Simulation summary

Compound  Symmetry  System  Functional  Remark  Result
scotlandite (O$_{3}$PbS)  -  (010) surface plane, 10.8 Å thick film  HSE06@PBE  -  calculated E$_{g}$^dir 4.165 eV
AsGaInN  P3m1, trigonal  (11$\bar{2}$0) surface plane, 5.6 Å thick film  RPBE+D3  doubtful: it includes the strain energy of another functional's geometry  surface energy per unit area 0.32 J/m^2
RuCoGa2  P4/mmm  (110) surface, 8.2 Å film  LDA  -  surface energy per unit area 2.00 J/m^2
CaMnSi  P4/nmm  neutral Si vacancy, 24-atom cell  vdW-DF2  -  DOS within ~0.4 eV of E$_{F}$ 0.814 states/eV per atom; spin polarisation in the vicinity of the Fermi level -19.80 %; total spin moment per cell 16.53 Bohr magnetons; highest spin magnetic moment among all atomic sites 2.623 Bohr magnetons